Simulation summary

Zn substituting for Si in NiSi (Pmmn) (1 in 16) was studied in BLYP (remark: doubtful: it includes the strain energy of another functional's geometry), where its substitution energy equals -0.54 eV.
The Sc(Ir) defect in Ba₂IrO₄ (barium iridium oxide) (No. 139) (1/5 substitution) was studied in GGA-PBEsol, where its substitution energy equals -8.24 eV.